First-principles data

Crystal	Symmetry	System	Method	Remark	Result
trigonal Sn<sub>2</sub>TaTi<sub>3</sub>(10-10) surface	P-3m1, No. 164	4.0 Å film	HSE	-	D(E) averaged from about 0.2 eV below to about 0.2 eV above E<sub>F</sub> 1.173 states/eV per atom
tetragonal WTa<sub>5</sub>	P4/mmm, No. 123	-	HISS	-	D(E) averaged from about 0.2 eV below to about 0.2 eV above E<sub>F</sub> 0.843 states/eV per atom
Hf2ZrNbN3	R3m	-	HSE	-	D(E) averaged from about 0.2 eV below to about 0.2 eV above E<sub>F</sub> 0.317 states/eV per atom
cubic AlAu<sub>2</sub>Ti	Fm-3m, No. 225	-	GGA-PBEsol	-	D(E) averaged from about 0.2 eV below to about 0.2 eV above E<sub>F</sub> 0.569 states/eV per atom; average band velocity magnitude at E<sub>F</sub> 4.229 10⁵ m/s
TiNb4	C2/m	-	HSE	-	D(E) averaged from about 0.2 eV below to about 0.2 eV above E<sub>F</sub> 1.121 states/eV per atom
monoclinic ReMo<sub>2</sub>SSe<sub>5</sub>	Cm, No. 8	isolated sheet, 2 layers	optB88-vdW	-	D(E) averaged from about 0.2 eV below to about 0.2 eV above E<sub>F</sub> 0.585 states/eV per atom
tetragonal CuPtCo	P4mm, No. 99	-	WC	-	D(E) averaged from about 0.2 eV below to about 0.2 eV above E<sub>F</sub> 0.835 states/eV per atom; spin polarization ratio near the Fermi energy -47.64 %; highest spin magnetic moment among all atomic sites 1.809 μB
Ti<sub>5</sub>O<sub>2</sub>	-	(001)-oriented film, about 8 Å thick, with Zr for the outermost Ti	GGA-PBEsol	-	D(E) averaged from about 0.2 eV below to about 0.2 eV above E<sub>F</sub> 0.850 states/eV per atom
tetragonal Fe<sub>4</sub>ZrSi<sub>2</sub>(100) surface	P4<sub>2</sub>/mnm, No. 136	6.8 Å film	HSE	-	D(E) averaged from about 0.2 eV below to about 0.2 eV above E<sub>F</sub> 0.367 states/eV per atom; spin polarization ratio near the Fermi energy -23.13 %; highest spin magnetic moment among all atomic sites 3.139 μB
Ca3Pd2Au	P4/mmm	(110) surface, 7.4 Å film	GGA-PBEsol	-	D(E) averaged from about 0.2 eV below to about 0.2 eV above E<sub>F</sub> 0.315 states/eV per atom
tetragonal Al<sub>4</sub>Nb<sub>2</sub>La(100) surface	I4/mmm, No. 139	7.0 Å film	r2SCAN+SOC	-	D(E) averaged from about 0.2 eV below to about 0.2 eV above E<sub>F</sub> 0.695 states/eV per atom
orthorhombic Sn<sub>3</sub>Nb<sub>2</sub>(001) surface	Cmce, No. 64	10.6 Å film	HSE	-	D(E) averaged from about 0.2 eV below to about 0.2 eV above E<sub>F</sub> 0.461 states/eV per atom
SnTaTi	-	(001)-oriented film, about 7 Å thick	LDA	-	D(E) averaged from about 0.2 eV below to about 0.2 eV above E<sub>F</sub> 0.748 states/eV per atom
CrW	-	(001)-oriented film, about 13 Å thick ({110} on the underlying cubic axes), with Ti for the outermost Cr	HSE	-	D(E) averaged from about 0.2 eV below to about 0.2 eV above E<sub>F</sub> 0.440 states/eV per atom
rhombohedral Al<sub>4</sub>Pt<sub>2</sub>Rh(10-11) surface	R-3m, No. 166	10.8 Å film	HSE12s	-	D(E) averaged from about 0.2 eV below to about 0.2 eV above E<sub>F</sub> 0.140 states/eV per atom
TiIn2	Cmmm	-	HSEsol+SOC	-	D(E) averaged from about 0.2 eV below to about 0.2 eV above E<sub>F</sub> 0.367 states/eV per atom
cubic Pt<sub>3</sub>O<sub>4</sub>(111) surface	Pm-3n, No. 223	4.8 Å film	SOGGA	-	D(E) averaged from about 0.2 eV below to about 0.2 eV above E<sub>F</sub> 1.265 states/eV per atom
tetragonal In<sub>3</sub>Zr(100) surface	I4/mmm, No. 139	6.3 Å film	GGA-PBEsol	doubtful	D(E) averaged from about 0.2 eV below to about 0.2 eV above E<sub>F</sub> 0.862 states/eV per atom
tetragonal Pd<sub>2</sub>NpSi<sub>2</sub>(100) surface	I4/mmm, No. 139	4.0 Å film	PBEsol+SOC	not the ground state	D(E) averaged from about 0.2 eV below to about 0.2 eV above E<sub>F</sub> 1.469 states/eV per atom; highest spin magnetic moment among all atomic sites 3.495 μB; maximum on-site orbital magnetic moment (absolute value) 3.878 μB
tetragonal Ag<sub>5</sub>HfMg<sub>4</sub>(101) surface	P4/mmm, No. 123	12.5 Å film	r2SCAN+SOC	-	D(E) averaged from about 0.2 eV below to about 0.2 eV above E<sub>F</sub> 0.468 states/eV per atom
Mn2Fe4Co	R3m	(11-20) surface, 6.1 Å film	r2SCAN+rVV10	-	D(E) averaged from about 0.2 eV below to about 0.2 eV above E<sub>F</sub> 0.637 states/eV per atom; spin polarization ratio near the Fermi energy -54.87 %; highest spin magnetic moment among all atomic sites 4.171 μB
V2Rh3	Immm	-	r²SCAN	-	D(E) averaged from about 0.2 eV below to about 0.2 eV above E<sub>F</sub> 0.960 states/eV per atom
tetragonal CuNb<sub>2</sub>Ti	P4mm, No. 99	-	r²SCAN	-	D(E) averaged from about 0.2 eV below to about 0.2 eV above E<sub>F</sub> 0.899 states/eV per atom; average band velocity magnitude at E<sub>F</sub> 3.570 10⁵ m/s
rhombohedral La<sub>4</sub>N<sub>2</sub>O(11-20) surface	R-3m, No. 166	5.4 Å film	r²SCAN	-	D(E) averaged from about 0.2 eV below to about 0.2 eV above E<sub>F</sub> 0.736 states/eV per atom